Computed values

According to r2SCAN meta-GGA, Mn3Ni5 (No. 65) has an absorption of a small sphere in water (400 to 700 nm) of 9.3 μm²/μm³ and an absorption of a small sphere in water (700 to 1350 nm) of 3.3 μm²/μm³.
According to r2SCAN meta-GGA, VPdB (No. 63) has an absorption of a small sphere in water (400 to 700 nm) of 13 μm²/μm³ and an absorption of a small sphere in water (700 to 1350 nm) of 3.8 μm²/μm³.